DFT results

Q: What does rev-vdW-DF2 on r2SCAN+rVV10 geometries give for Ir/1T-PtS2 monolayer with one upper-face S monovacancy (one Ir atom, no substrate) (remark: the same calculation in r2SCAN+rVV10 missed its lab check)?
A: The E_sheet + E_free atom − E_sheet+atom at the most stable site is 5.37 eV, the transition-state energy for penetration relative to the free atom is -3.32 eV, the energy relative to an adatom on the pristine sheet at its deepest site is -1.46 eV and the energy at the through-sheet saddle point with respect to an adatom on the defect-free sheet is 0.59 eV.

Task: estimate the DFT-r2SCAN result for the Si-S pair (Si on Cu's site and S on Cu's site) in Cu (Fm-3m) (108-site supercell, 4.46 Å apart, on lattice sites 4.37 Å apart, sharing 2 host neighbours) (remark: this method missed its lab check on indium's pairs in Cu and Ag).
Answer: Eb (positive if bound) -0.040 eV

Task: estimate the rev-vdW-DF2 on r2SCAN+rVV10 geometries result for one tungsten atom on an unsupported, defect-free monolayer of 1H-WSe2 (remark: the same calculation in r2SCAN+rVV10 missed its lab check; a lower state that displaces an atom of the sheet isn't counted).
Answer: E_sheet + E_free atom − E_sheet+atom at the most stable site 3.07 eV

Task: estimate the rev-vdW-DF2 on r2SCAN+rVV10 geometries result for Sb single atom + V_Se(top) + V_Se(bottom), same column, in free-standing 1H-MoSe2 monolayer (remark: the same calculation in r2SCAN+rVV10 missed its lab check).
Answer: E_sheet + E_free atom − E_sheet+atom at the most stable site 3.08 eV, transition-state energy for penetration relative to the free atom -0.91 eV, energy relative to an adatom on the pristine sheet at its deepest site -2.73 eV and energy at the through-sheet saddle point with respect to an adatom on the defect-free sheet -0.56 eV

Task: estimate the RPBE on r2SCAN+rVV10 geometries result for Co/1H-WS2 monolayer with one upper-face S monovacancy (one Co atom, no substrate) (remark: the same calculation in r2SCAN+rVV10 missed its lab check).
Answer: E_sheet + E_free atom − E_sheet+atom at the most stable site 3.06 eV, transition-state energy for penetration relative to the free atom 1.14 eV, energy relative to an adatom on the pristine sheet at its deepest site -1.36 eV and energy at the through-sheet saddle point with respect to an adatom on the defect-free sheet 2.85 eV

Q: What does r2SCAN+rVV10 give for one Sc atom on free-standing pristine monolayer 1H-WS2 (remark: this method missed its lab check)?
A: The E_sheet + E_free atom − E_sheet+atom at the most stable site is 1.87 eV, the transition-state energy for penetration relative to the free atom is 2.01 eV, the most favorable site energy measured from bulk scandium is 2.33 eV and the energy change on moving one Sc atom from the bulk to the transition state for crossing the sheet is 6.21 eV.

Q: What does RPBE on r2SCAN+rVV10 geometries give for one Ti atom on suspended single-layer h-BN with a 21.8° tilt GB made of 5-7 rings, N-N bonded (remark: the same calculation in r2SCAN+rVV10 missed its lab check)?
A: The E_sheet + E_free atom − E_sheet+atom at the most stable site is 3.35 eV and the energy relative to an adatom on the pristine sheet at its deepest site is -2.98 eV.

Q: What does HSE06+rVV10 on r2SCAN+rVV10 geometries give for one W atom on unsupported 1H-MoS2 monolayer at 6% biaxial tensile strain with a closest pair of S vacancies split between the two faces (remark: the same calculation in r2SCAN+rVV10 missed its lab check)?
A: The E_sheet + E_free atom − E_sheet+atom at the most stable site is 7.61 eV, the transition-state energy for penetration relative to the free atom is -6.35 eV, the energy relative to an adatom on the pristine sheet at its deepest site is -1.63 eV and the energy at the through-sheet saddle point with respect to an adatom on the defect-free sheet is -0.37 eV.

Q: What does RPBE on r2SCAN+rVV10 geometries give for one Hf atom on free-standing 1L 1H-MoS2 with a 21.8°-misoriented 5-7 tilt boundary with S-S bonds (remark: the same calculation in r2SCAN+rVV10 missed its lab check)?
A: The E_sheet + E_free atom − E_sheet+atom at the most stable site is 7.09 eV and the energy relative to an adatom on the pristine sheet at its deepest site is -5.16 eV.

Q: What does PBEsol on rescaled r2SCAN geometries give for the Ti-B pair (Ti on Al's site and interstitial B) in Al (Fm-3m) (108-site supercell, 4.46 Å apart, sharing 1 host neighbour, B beside 6 Al) (remark: not checked against measurements; takes r2SCAN's k-mesh correction, which is too large for this functional; the interaction reaches far, so further shells and periodic images may matter; may not be converged with the k-mesh)?
A: The Eb (positive if bound) is 0.067 eV.

Q: What does HSE06+rVV10 on r2SCAN+rVV10 geometries give for In (single atom) / free-standing pristine 1L 1T-HfS2 (remark: the same calculation in r2SCAN+rVV10 missed its lab check)?
A: The E_sheet + E_free atom − E_sheet+atom at the most stable site is 2.21 eV.

Q: What does HSE06+rVV10 on r2SCAN+rVV10 geometries give for one silver atom on an unsupported, defect-free monolayer of 1H-WSe2 (remark: the same calculation in r2SCAN+rVV10 missed its lab check)?
A: The E_sheet + E_free atom − E_sheet+atom at the most stable site is 0.60 eV and the transition-state energy for penetration relative to the free atom is 3.92 eV.

Task: estimate the r2SCAN+rVV10 result for one Pd atom on ideal, vacancy-free freestanding monolayer graphene (remark: this method missed its lab check).
Answer: E_sheet + E_free atom − E_sheet+atom at the most stable site 1.52 eV, transition-state energy for penetration relative to the free atom 8.96 eV, most favorable site energy measured from bulk palladium 2.92 eV and energy change on moving one Pd atom from the bulk to the transition state for crossing the sheet 13.40 eV

Q: What does RPBE-D3(0) on r2SCAN+rVV10 geometries give for one H atom interacting with a free-standing 1H-WS2 monolayer containing one V_S on its top face (remark: barely checked against measurements)?
A: The BE at the most stable site (vs. gas-phase atom, positive if bound) is 2.37 eV and the energy relative to ½ H2 (at its deepest site) is -0.090 eV.

Q: What does RPBE on r2SCAN+rVV10 geometries give for one titanium atom on an unsupported 1H-MoSe2 monolayer with two neighbouring columns of selenium removed (remark: the same calculation in r2SCAN+rVV10 missed its lab check)?
A: The E_sheet + E_free atom − E_sheet+atom at the most stable site is 4.98 eV, the transition-state energy for penetration relative to the free atom is -4.11 eV, the energy relative to an adatom on the pristine sheet at its deepest site is -3.39 eV and the energy at the through-sheet saddle point with respect to an adatom on the defect-free sheet is -2.52 eV.

Task: estimate the RPBE on r2SCAN+rVV10 geometries result for Mg adatom on porous free-standing graphene lacking one six-atom ring, with 6 in-plane N atoms taking the place of the rim atoms (remark: the same calculation in r2SCAN+rVV10 missed its lab check).
Answer: E_sheet + E_free atom − E_sheet+atom at the most stable site 3.53 eV and energy relative to an adatom on the pristine sheet at its deepest site -3.59 eV